According to r²SCAN + a Boltzmann size-effect model, CaAu2 (space group Imma) ((001) top surface, current along [100], single crystal with fully diffuse surfaces) (remark: not checked against measurements; its bulk resistivity comes from a calculation that missed its lab check) has an electrical resistivity at T = 295 K for a square cross-section interconnect line with 5 nm width of 28.6 micro-ohm cm, an electrical resistivity at T = 295 K for a square cross-section interconnect line with 10 nm width of 19.3 micro-ohm cm and an electrical resistivity at T = 295 K for a square cross-section interconnect line with 20 nm width of 14.4 micro-ohm cm.
According to r²SCAN + a Boltzmann size-effect model, Nb5B6 (space group Cmmm) ((101) top surface, current along [10-1], single crystal with fully diffuse surfaces, with the a axis shorter than b) (remark: not checked against measurements; its bulk resistivity comes from a calculation that missed its lab check) has an electrical resistivity at T = 295 K for a square cross-section interconnect line with 5 nm width of 33.9 micro-ohm cm, an electrical resistivity at T = 295 K for a square cross-section interconnect line with 10 nm width of 23.1 micro-ohm cm and an electrical resistivity at T = 295 K for a square cross-section interconnect line with 20 nm width of 17.5 micro-ohm cm.
According to r²SCAN + a Boltzmann size-effect model, MoPt2-type Pt2W ((110)-oriented single crystal, current direction [1-11], completely diffuse boundary scattering at the surfaces) (remark: not checked against measurements; its bulk resistivity comes from a calculation that missed its lab check) has an electrical resistivity at T = 295 K for a square cross-section interconnect line with 5 nm width of 74.2 micro-ohm cm, an electrical resistivity at T = 295 K for a square cross-section interconnect line with 10 nm width of 52.8 micro-ohm cm and an electrical resistivity at T = 295 K for a square cross-section interconnect line with 20 nm width of 42.2 micro-ohm cm.
At the r²SCAN + a Boltzmann size-effect model level, Ir3Li (space group Imm2) ((110)-oriented single crystal, current direction [001], completely diffuse boundary scattering at the surfaces) (remark: not checked against measurements; its bulk resistivity comes from a calculation that missed its lab check) shows an electrical resistivity at T = 295 K for a square cross-section interconnect line with 5 nm width of 33.6 micro-ohm cm, an electrical resistivity at T = 295 K for a square cross-section interconnect line with 10 nm width of 25.0 micro-ohm cm and an electrical resistivity at T = 295 K for a square cross-section interconnect line with 20 nm width of 21.0 micro-ohm cm.